First-principles data

At the r2SCAN+rVV10 level, P4 S10 (space group P-1, #2) shows a mass density of 2.11 g cm⁻³, an energy relative to competing phases of -6 meV per atom and a cohesive energy Ec of 3.42 eV per atom. As measured, it has a density of 2.09 g/cm³ (290 K). According to r2SCAN+rVV10, S3 V1 (space group P21/m, #11) has a mass density of 3.43 g cm⁻³ and a cohesive energy Ec of 4.33 eV per atom. According to r²SCAN, Ta2Zn4N (space group P3) has a mass density of 10.68 g cm⁻³, an energy relative to competing phases of 97 meV per atom, a cohesive energy Ec of 4.17 eV per atom and an electronic density of states at the Fermi level N(EF) of 0.26 per eV per atom. According to r2SCAN+rVV10, TiTeF8 (space group P21/m) has a mass density of 3.47 g cm⁻³, an energy relative to competing phases of 34 meV per atom and a cohesive energy Ec of 4.38 eV per atom. At the r²SCAN level, Au1 Pd1 (space group I41/amd, #141) shows a mass density of 15.57 g cm⁻³, an energy relative to competing phases of -11 meV per atom, a cohesive energy Ec of 3.87 eV per atom and an electronic density of states at the Fermi level N(EF) of 0.34 per eV per atom. According to r2SCAN+rVV10, Ge5Se4S (space group Cmc21) has a mass density of 5.07 g cm⁻³, an energy relative to competing phases of 7 meV per atom and a cohesive energy Ec of 3.67 eV per atom. At the r²SCAN level, Al1 Lu2 Ni9 (space group Cmmm, #65) shows a mass density of 9.52 g cm⁻³, an energy relative to competing phases of 13 meV per atom, a cohesive energy Ec of 4.91 eV per atom and an electronic density of states at the Fermi level N(EF) of 0.71 per eV per atom. According to r2SCAN+U, Co1 Ga1 Ge1 O5 (space group P21/c, #14) has a mass density of 5.81 g cm⁻³ and an energy relative to competing phases of 31 meV per atom. According to r2SCAN+U, Mn5 O12 Ta1 W2 (space group P1, #1) has a mass density of 7.52 g cm⁻³. According to r2SCAN+U, Mn2 O4 W1 (space group P21/c, #14) has a mass density of 7.47 g cm⁻³. According to r²SCAN, Co3 Cu1 Ni3 (space group R-3m, #166) has a mass density of 9.15 g cm⁻³, an energy relative to competing phases of 72 meV per atom, a cohesive energy Ec of 4.52 eV per atom and an electronic density of states at the Fermi level N(EF) of 0.90 per eV per atom. According to r2SCAN+rVV10, Bi1 Ir1 O3 (space group Fd-3m, #227) has a mass density of 11.26 g cm⁻³, a cohesive energy Ec of 4.76 eV per atom and an electronic density of states at the Fermi level N(EF) of 0.459 per eV per atom. According to revTPSS, Be3 Co9 Fe4 (space group P4/mmm, #123) has a mass density of 8.04 g cm⁻³ and an electronic density of states at the Fermi level N(EF) of 0.40 per eV per atom. At the r²SCAN level, Mn3 Si1 Ti2 (space group R-3m, #166) shows a mass density of 5.91 g cm⁻³ and an electronic density of states at the Fermi level N(EF) of 0.582 per eV per atom. At the r²SCAN level, B4 Cr1 Mn1 Nb2 Si1 V4 (space group P4/mcc, #124) shows a mass density of 6.57 g cm⁻³, an energy relative to competing phases of 60 meV per atom, a cohesive energy Ec of 5.88 eV per atom and an electronic density of states at the Fermi level N(EF) of 0.37 per eV per atom. At the r2SCAN+rVV10 level, YbSiBr6 (space group P-3) shows a mass density of 3.96 g cm⁻³, an energy relative to competing phases of 15 meV per atom, a cohesive energy Ec of 3.38 eV per atom and an electronic density of states at the Fermi level N(EF) of 0.61 per eV per atom. According to r²SCAN, Cu2 In1 La1 O5 (space group I4/mcm, #140) has a mass density of 7.21 g cm⁻³, an energy relative to competing phases of 136 meV per atom and a cohesive energy Ec of 4.91 eV per atom. According to r²SCAN, K1 N12 Sr5 Ti4 V2 (space group P4mm, #99) has a mass density of 4.54 g cm⁻³, an energy relative to competing phases of 32 meV per atom, a cohesive energy Ec of 5.40 eV per atom and an electronic density of states at the Fermi level N(EF) of 0.07 per eV per atom. At the r2SCAN+rVV10 level, Bi2 Ge1 Mg1 (space group I-42d, #122) shows a mass density of 6.31 g cm⁻³, an energy relative to competing phases of 197 meV per atom, a cohesive energy Ec of 2.68 eV per atom and an electronic density of states at the Fermi level N(EF) of 0.00 per eV per atom. According to r2SCAN+rVV10, LaCuSiTe4 (space group P-1) (no spin) has a mass density of 5.61 g cm⁻³, a cohesive energy Ec of 3.96 eV per atom and an electronic density of states at the Fermi level N(EF) of 0.377 per eV per atom. According to r²SCAN, ScCoPdIn (space group P4/nmm) has a mass density of 8.22 g cm⁻³, an energy relative to competing phases of 34 meV per atom, a cohesive energy Ec of 4.39 eV per atom and an electronic density of states at the Fermi level N(EF) of 0.38 per eV per atom. According to r²SCAN, LaMg3N3 (space group P63/mmc) has a mass density of 4.21 g cm⁻³, an energy relative to competing phases of 73 meV per atom and a cohesive energy Ec of 4.37 eV per atom. At the r²SCAN level, Ca6ZrSi4 (space group P-43m) shows a mass density of 2.09 g cm⁻³, an energy relative to competing phases of 252 meV per atom and a cohesive energy Ec of 3.72 eV per atom. According to r2SCAN+U, O3 Ta1 Ti1 (space group P1, #1) has a mass density of 7.83 g cm⁻³ and an energy relative to competing phases of 79 meV per atom.